DFT results

Formula & Space group & System & Functional & Calculated direct gap E$_{g}$,dir [eV] \\
\hline
F$_{2}$OPbSn & #59 & (1 0 0) facet, thickness t = 11.9 Å & DFT (PBEsol) & 2.489 \\